Simulation summary

We ran HISS on W3RhAl4 (space group Cmmm) and found that its density of states within about 0.2 eV of the Fermi level is 0.353 states/eV per atom.